Computed values

RPA@r2SCAN gives magnesium carbodiimide (R-3m) a formation energy per atom of -0.67 eV atom⁻¹. Experiment gives it a formation enthalpy of -61 kcal/mol (298 K).
r²SCAN gives MgTiIrIn (F-43m) a formation energy per atom of -0.49 eV atom⁻¹.
LDA predicts that Bi3Sb2Te (P-3m1) has a formation energy per atom of -0.03 eV atom⁻¹.
PET-MAD-S 1.6+D3(BJ) (machine-learned potential) predicts that Ga2AlP3 (C222) has a formation energy per atom of -0.58 eV atom⁻¹.
GAM predicts that CaZn2SO6 (R-3) (remark: doubtful: it includes the strain energy of another functional's geometry) has a formation energy per atom of -1.23 eV atom⁻¹.
GGA-PBEsol gives MnRu2Bi (Fm-3m) a formation energy per atom of 0.29 eV atom⁻¹.
optB88-vdW predicts that In3GaNAs3 (P3m1) has a formation energy per atom of -0.10 eV atom⁻¹.
PET-MAD-S 1.6 (machine-learned potential) gives Ti2TaNbC4 (P4mm) a formation energy per atom of -0.92 eV atom⁻¹.